DFT results

tricarbonyl(2,3-dimethylbutadiene)ruthenium adsorbed on amorphous SiO2 with 2.1 OSiMe3 and 2.1 OH per nm² (coverage 0.69 per nm², intact) was studied in r2SCAN+rVV10 (remark: one small patch, and a learned potential made the glass; the surface is metastable, as it has a lower form), where its net QTAIM charge of the adsorbate equals -0.01 e and its change in vacuum level on adsorption equals -0.13 eV.

atomically flat, clean C49 TiSi2 (110) surface with Si termination (cut with its top layer 0.50 Å above the next (Ti) layer, primitive surface cell) was studied in r2SCAN + Boltzmann transport (remark: this method missed its lab check on pure metals; a lower electronic state was found but not used), where its 1 − p, with p the Fuchs specularity parameter (0 for specular reflection) equals 0.902, its thickness-normalized surface resistivity contribution, Δρ·t per surface, thick film, current-direction average equals 51.07 μΩ cm nm, its thickness-normalized surface resistivity contribution, Δρ·t per surface, thick film, [001] current direction equals 25.67 μΩ cm nm, its thickness-normalized surface resistivity contribution, Δρ·t per surface, thick film, [1-10] current direction equals 76.39 μΩ cm nm, its complement of the specularity parameter, 1 - p, before structural relaxation (0 for specular scattering) equals 0.899 and its excess resistivity × film thickness per surface, thick-film limit, assuming completely diffuse surface scattering equals 56.64 μΩ cm nm.

a Si dangling bond (back-bonded to two Ge and one O) near the HfO2/SiO2/Si0.75Ge0.25(001) interface with Si0.75Ge0.25 strained to Si (0.4 Å into the Si0.75Ge0.25 from interface 4, the lower (001) face of Si0.75Ge0.25 against SiO2) was studied in HSE06 (remark: one site in one model; one charge is only metastable; this method failed its lab check on Si and SiC), where its vertical CTL from q = +1 to q = 0 with respect to the Si0.75Ge0.25 VBM equals 0.58 eV, its lattice relaxation energy following the vertical +1 → 0 transition equals 0.62 eV and its ΔQ (+1/0) equals 3.8 amu^½ Å.

Ru(CO)2* → Ru(CO)* + CO* on Ru(0001) precovered with 3.9 N atoms/nm² (1.02 nm² cell) was studied in rev-vdW-DF2 (remark: the barrier may be too high, as the path starts above the reactants' lowest state; the search may have missed a lower arrangement of the layer), where its Ru–C distance in the transition state, breaking bond equals 3.13 Å, its net QTAIM charge on the adsorbate in the transition state equals -0.19 e and its zero-point energy correction to the forward activation energy equals -0.05 eV.